Computed values

With at 0 K, r2SCAN, we obtain for CaSbO2I (I4mm) a max. clamped EO coefficient r_ij of 13.94 pm/V, a maximum n³r (clamped) of 153.6 pm/V and a max. n³r^S/ε (ε parallel to the field) of 9.40 pm/V.

Calculations on YInO3 (P63cm) with at 0 K, r2SCAN yield a max. clamped EO coefficient r_ij of 1.28 pm/V, a constant-strain EO figure of merit n³r in the most favorable direction of 10.7 pm/V and a max. n³r^S/ε (ε parallel to the field) of 0.86 pm/V.

With at 0 K, the Pockels tensor, we obtain for NaTiO(PO4) (P21/c) a max. clamped EO coefficient r_ij of 0.00 pm/V, a max. n³r^S/ε (ε parallel to the field) of 0.00 pm/V and a constant-strain EO figure of merit n³r in the most favorable direction of 0.0 pm/V.

Calculations on monoclinic AgCdO4V (Cc) with at 0 K, r2SCAN yield a max. clamped EO coefficient r_ij of 2.54 pm/V, a maximum n³r (clamped) of 25.3 pm/V and a clamped n³r/ε in the optimal direction (ε parallel to the applied field) of 2.00 pm/V.

Calculations on KSrH3 (R3c) with at 0 K, r2SCAN yield a max. clamped EO coefficient r_ij of 2.55 pm/V, a constant-strain EO figure of merit n³r in the most favorable direction of 11.8 pm/V and a max. n³r^S/ε (ε parallel to the field) of 0.92 pm/V.

With at 0 K, r2SCAN, we obtain for tetragonal CN2Zn (I-4m2) a max. clamped EO coefficient r_ij of 2.03 pm/V, a maximum n³r (clamped) of 9.0 pm/V and a clamped n³r/ε in the optimal direction (ε parallel to the applied field) of 0.91 pm/V.

With at 0 K, r2SCAN, we obtain for βII-Li3O4V a max. clamped EO coefficient r_ij of 0.63 pm/V, a constant-strain EO figure of merit n³r in the most favorable direction of 3.4 pm/V and a max. n³r^S/ε (ε parallel to the field) of 0.53 pm/V.

Calculations on Li6Ca5In4Cl20 (P-3) with at 0 K, the Pockels tensor yield a max. clamped EO coefficient r_ij of 0.00 pm/V, a clamped n³r/ε in the optimal direction (ε parallel to the applied field) of 0.00 pm/V and a maximum n³r (clamped) of 0.00 pm/V.

With at 0 K, r2SCAN, we obtain for tetragonal LaO4P (I-42m) a max. clamped EO coefficient r_ij of 2.64 pm/V, a constant-strain EO figure of merit n³r in the most favorable direction of 14.7 pm/V and a max. n³r^S/ε (ε parallel to the field) of 1.38 pm/V.

With at 0 K, r2SCAN, we obtain for rhombohedral CdN3NaO6 (R3) a max. clamped EO coefficient r_ij of 4.34 pm/V, a maximum n³r (clamped) of 18.5 pm/V and a clamped n³r/ε in the optimal direction (ε parallel to the applied field) of 2.60 pm/V.

Calculations on monoclinic BaI2O6 (Cm) with at 0 K, r2SCAN+rVV10 yield a max. clamped EO coefficient r_ij of 17.56 pm/V, a maximum n³r (clamped) of 115.8 pm/V and a clamped n³r/ε in the optimal direction (ε parallel to the applied field) of 14.23 pm/V.

Calculations on rhombohedral GeN6WZr2 (R3) with at 0 K, r2SCAN yield a max. clamped EO coefficient r_ij of 4.67 pm/V, a constant-strain EO figure of merit n³r in the most favorable direction of 128.6 pm/V and a max. n³r^S/ε (ε parallel to the field) of 3.04 pm/V.

With at 0 K, r2SCAN, we obtain for rhombohedral AgCdN3O6 (R3) a max. clamped EO coefficient r_ij of 5.98 pm/V, a maximum n³r (clamped) of 19.5 pm/V and a clamped n³r/ε in the optimal direction (ε parallel to the applied field) of 5.92 pm/V.

Calculations on monoclinic BrCaHO (C2/m) with at 0 K, the Pockels tensor yield a max. clamped EO coefficient r_ij of 0.00 pm/V, a max. n³r^S/ε (ε parallel to the field) of 0.00 pm/V and a constant-strain EO figure of merit n³r in the most favorable direction of 0.0 pm/V.

Calculations on kesterite Na2S4SnZn with at 0 K, r2SCAN yield a max. clamped EO coefficient r_ij of 3.13 pm/V, a maximum n³r (clamped) of 28.2 pm/V and a clamped n³r/ε in the optimal direction (ε parallel to the applied field) of 3.86 pm/V.

With at 0 K, r2SCAN, we obtain for Na6Nb3SbO4(PO4)6 (P1) a max. clamped EO coefficient r_ij of 18.62 pm/V, a maximum n³r (clamped) of 115.9 pm/V and a max. n³r^S/ε (ε parallel to the field) of 6.57 pm/V.

Calculations on monoclinic Se4SiSr2 (P21) with at 0 K, r2SCAN+rVV10 yield a max. clamped EO coefficient r_ij of 3.72 pm/V, a constant-strain EO figure of merit n³r in the most favorable direction of 42.2 pm/V and a max. n³r^S/ε (ε parallel to the field) of 2.89 pm/V.

With at 0 K, the Pockels tensor, we obtain for cubic AlH6LiNa2 (Fm-3m) a max. clamped EO coefficient r_ij of 0.00 pm/V, a max. n³r^S/ε (ε parallel to the field) of 0.00 pm/V and a constant-strain EO figure of merit n³r in the most favorable direction of 0.0 pm/V.

Calculations on trigonal LaO6PbSb (P312) with at 0 K, r2SCAN yield a max. clamped EO coefficient r_ij of 0.98 pm/V, a max. n³r^S/ε (ε parallel to the field) of 0.56 pm/V and a constant-strain EO figure of merit n³r in the most favorable direction of 8.6 pm/V.

With at 0 K, r2SCAN, we obtain for monoclinic GaLaPbS4 (P21) a max. clamped EO coefficient r_ij of 6.45 pm/V, a constant-strain EO figure of merit n³r in the most favorable direction of 96.6 pm/V and a max. n³r^S/ε (ε parallel to the field) of 6.07 pm/V.

With at 0 K, the Pockels tensor, we obtain for InBF4 (Pnma) a max. clamped EO coefficient r_ij of 0.00 pm/V, a max. n³r^S/ε (ε parallel to the field) of 0.00 pm/V and a constant-strain EO figure of merit n³r in the most favorable direction of 0.0 pm/V.

With at 0 K, r2SCAN, we obtain for MgBeIn2Te5 (P1) a max. clamped EO coefficient r_ij of 7.42 pm/V, a constant-strain EO figure of merit n³r in the most favorable direction of 155.3 pm/V and a max. n³r^S/ε (ε parallel to the field) of 14.53 pm/V.

Calculations on tetragonal CdCsNaSe2 (I-4m2) with at 0 K, r2SCAN+rVV10 yield a max. clamped EO coefficient r_ij of 2.65 pm/V, a maximum n³r (clamped) of 29.1 pm/V and a clamped n³r/ε in the optimal direction (ε parallel to the applied field) of 3.64 pm/V.

Calculations on ferroelectric NNaO2 with at 0 K, r2SCAN yield a max. clamped EO coefficient r_ij of 3.09 pm/V, a constant-strain EO figure of merit n³r in the most favorable direction of 11.5 pm/V and a max. n³r^S/ε (ε parallel to the field) of 2.78 pm/V.